Simulation summary

Task: estimate the r2SCAN+rVV10 result for Ba3BiP (Pnma, #62).
Answer: distance to the next valence band 0.00 eV